Formula & Space group & Case & Functional & Largest lasting magnetic moment of any d shell in the paramagnetic regime [Bohr magnetons] & max. instantaneous d moment [Bohr magnetons] & Quasiparticle mass enhancement \\
\hline
Ni2Te & Cmcm & using the Ni2Se cell parameters & PBEsol+DMFT & 0.136 & 0.999 & 1.485 \\